Calculated properties

| Formula | Symmetry | Theory | θ_D from the mean sound velocity [K] | expt. |
|---|---|---|---|---|
| orthorhombic CuSn₄ | Ccce | GGA-PBEsol | 178.1 | - |
| Cd2Zn2Se3Te | R3m | GGA-PBEsol | 208.9 | - |
| YAgSn2S4 | P2/m | LDA | 277.5 | - |
| rhombohedral Li₂TlSbBr₆ | R3̄ | GGA-PBEsol | 141.7 | - |
| rhombohedral Ti₂Pt₂SnSi | R3m | GGA-PBEsol | 332.7 | - |
| tetragonal Bi₃O₄Br | P4/mmm | GGA-PBEsol | 250.4 | - |
| KAsS2 | P-3m1 | HISS | 365.7 | - |
| tetragonal HfTiAuCu | P4mm | GGA-PBEsol | 308.4 | - |
| Pd | R-3m | PET-OMAD-S (machine-learned potential) | 225.1 | Pd (phase not stated): Debye temperature = 275 K (calorimetric, from heat capacity near T = half theta) |
| trigonal HfZrO | P3m1 | HSE06 | 441.3 | - |
| monoclinic Sc₄GaPS₂ | P2/m | GGA-PBEsol | 461.5 | - |
| monoclinic Ge₃Si₆C | Cm | MACE-MPA-0 (machine-learned potential) | 429.8 | - |